{"compound": "γ-InSe in space group R3m with N on 3.12% of its Se sites, N(N) = 5.3×10²⁰ cm⁻³", "system": "bulk layered crystal, periodic array of neutral dopants, site beside 3 In (in its layer's upper half, along z), at the undoped r2SCAN+rVV10 lattice, site symmetry 3m, no spin-orbit coupling", "method": "LAK on r²SCAN+rVV10 geometries", "remark": "not checked against measurements; another form is close in energy, and other methods may prefer it; its carriers are neither clearly free nor bound; the valence band edge is ill-defined", "calculated centre of gravity of the minority-spin impurity band in the band gap above the top of the valence band [eV]": 0.16, "calculated lower edge of the minority-spin impurity band in the gap relative to the VBM [eV]": 0.06, "calculated energy above Ev of the top of the minority-spin impurity band in the band gap [eV]": 0.31, "electron filling of the in-gap impurity band (minority spin) [%]": 2, "degree of localisation on N of the minority-spin impurity band in the gap [%]": 38, "fraction of the minority-spin in-gap impurity band localized on the nearest neighbors of N [%]": 10}
{"compound": "Pmc21 MgZnO2 doped with 2.6×10^21 cm^-3 W on Mg sites (12.5% substitution)", "system": "ordered alloy, periodic array of neutral dopants, at the undoped r2SCAN lattice, no spin-orbit coupling", "method": "DFT-r2SCAN", "remark": "not checked against measurements; the host is distorted throughout the cell", "calculated centre of gravity of the minority-spin impurity band in the band gap above the top of the valence band [eV]": 2.16, "calculated lower edge of the minority-spin impurity band in the gap relative to the VBM [eV]": 1.69, "calculated energy above Ev of the top of the minority-spin impurity band in the band gap [eV]": 2.32, "electron filling of the in-gap impurity band (minority spin) [%]": 100, "degree of localisation on W of the minority-spin impurity band in the gap [%]": 21, "fraction of the minority-spin in-gap impurity band localized on the nearest neighbors of W [%]": 16}
{"compound": "Sn-substituted AlSb (F-43m, Al-site dopant fraction 6.25%, dopant concentration 1.1×10²¹ cm⁻³)", "system": "periodic array of neutral dopants, at the undoped r2SCAN+rVV10 lattice, no spin-orbit coupling", "method": "TASK on r²SCAN geometries", "remark": "not checked against measurements", "calculated centre of gravity of the minority-spin impurity band in the band gap above the top of the valence band [eV]": 1.87, "calculated lower edge of the minority-spin impurity band in the gap relative to the VBM [eV]": 1.50, "calculated energy above Ev of the top of the minority-spin impurity band in the band gap [eV]": 1.99, "electron filling of the in-gap impurity band (minority spin) [%]": 10, "degree of localisation on Sn of the minority-spin impurity band in the gap [%]": 21, "fraction of the minority-spin in-gap impurity band localized on the nearest neighbors of Sn [%]": 52}
{"compound": "F-43m 3C-SiC with O impurities filling 6.25% of the Si sites (N_O = 3.0×10²¹ cm⁻³)", "system": "periodic array of neutral dopants, at the undoped r2SCAN lattice, site symmetry mm2, no spin-orbit coupling", "method": "HSE06 on r²SCAN geometries", "remark": "not checked against measurements", "calculated centre of gravity of the minority-spin impurity band in the band gap above the top of the valence band [eV]": 2.30, "calculated lower edge of the minority-spin impurity band in the gap relative to the VBM [eV]": 2.06, "calculated energy above Ev of the top of the minority-spin impurity band in the band gap [eV]": 2.47, "electron filling of the in-gap impurity band (minority spin) [%]": 0.0, "degree of localisation on O of the minority-spin impurity band in the gap [%]": 9, "fraction of the minority-spin in-gap impurity band localized on the nearest neighbors of O [%]": 45}